At the HSE06 hybrid DFT level, a (110)-oriented Pd2Pt4Nb surface [C2/m] (10.7-Å-thick slab) (remark: doubtful: it includes the strain energy of another functional's geometry) shows a surface formation energy of 1.96 J/m^2.
According to HSE06 hybrid DFT, the (100) surface of RhAgTe4 [P2/m] (5.1 Å film) has a calculated band gap of 0.00 eV.
According to evGW0@r²SCAN, a neutral P vacancy (site 1 of 2) in Al3N2P [Cm] (calculated in a cell of 36 atoms) has a calculated largest energy gap near the Fermi level of 1.025 eV and a calculated energy separation between the highest filled and lowest empty states of 1.025 eV.
At the r2SCAN meta-GGA level, Ta4W3 [Fmmm] shows a lattice parameter a of 4.558 Å, a b lattice parameter of 4.559 Å, a lattice constant c of 22.96 Å, a crystallographic density Dx of 17.75 g/cc, a mean nearest-neighbour (NN) spacing of 2.780 Å and an average distance between Ta and its 14 nearest neighbours of 3.006 Å.
At the r²SCAN+D3(BJ)-ATM level, a Sb substitutional on Si in wurtz-stannite copper zinc silicon sulfide (1/4 substitution) shows a net spin magnetization integrated over the cell of 1 μB and a max. atomic spin moment ms of 0.170 μB.
According to r²SCAN+D3(BJ)-ATM, Si6C5Ge [C222] has a calculated largest energy gap near the Fermi level of 0.435 eV and a calculated energy separation between the highest filled and lowest empty states of 0.435 eV.
At the r2SCAN meta-GGA level, Sn2AgMgSr [I-4m2] shows a lattice parameter a of 4.643 Å, a lattice constant c of 12.31 Å, a crystallographic density Dx of 5.723 g/cc, a mean nearest-neighbour (NN) spacing of 2.988 Å and a shortest nearest-neighbor distance of 2.828 Å.
At the HSE06 hybrid DFT level, a (010)-oriented ordered Sn0.75Ge0.25O2 surface [Immm] (9.9-Å-thick slab) shows a surface formation energy of 1.23 J/m^2.
At the DFT (PBEsol) level, a film with its surfaces parallel to the (001) planes of GaRuO4 (approximately 8 Å in thickness, {101}-oriented in the parent tetragonal frame, selenium in place of the outermost oxygen) shows a near-Fermi-level density of states (DOS, window half-width ≈ 0.2 eV) of 0.448 states/eV per atom.
At the SevenNet-0 (machine-learned potential) level, a neutral Pd vacancy in Pd6Ba2SiP [R-3m] (30-atom supercell, elemental reference states) shows an E_f of 1.07 eV.
According to PET-OMat-S (machine-learned potential), CoCdO2 [P4/mmm] has an arithmetic mean of the Voigt and Reuss shear moduli of 50.12 GPa, an E_VRH of 134.6 GPa, a formation energy referenced to the Fm-3m phases of CdO and CoO of 131.8 meV per atom, a Poisson's ratio (Voigt–Reuss–Hill average) of 0.343, a speed of sound (longitudinal, polycrystalline) of 5.466 km s⁻¹ and a polycrystalline shear wave velocity of 2.672 km s⁻¹.
At the DFT (PBEsol) level, Fe substituting for Be in zinc-blende BeSe [F-43m] (1 in 27) shows a net spin magnetization integrated over the cell of 4.001 μB and a max. atomic spin moment ms of 3.149 μB.
According to DFT (PBEsol), a neutral Y vacancy in AgPt9Y2 [P4/mmm] (calculated in a cell of 24 atoms) has a near-Fermi-level density of states (DOS, window half-width ≈ 0.4 eV) of 0.881 states/eV per atom.
According to HSE06 hybrid DFT, a (110)-oriented Zn4CuHf5 surface [P4/mmm] (9.2-Å-thick slab) has a calculated band gap of 0.00 eV.
At the DFT (PBEsol) level, CsRbGeCl3Br [Amm2] shows a cell volume per atom of 32.9 A^3/atom.
At the rev-vdW-DF2 level, an atomically thin sheet of 2H-tin disulfide (3-layer stack) shows a direction-averaged hole mass mh (harmonic mean) of 1.956 m_0.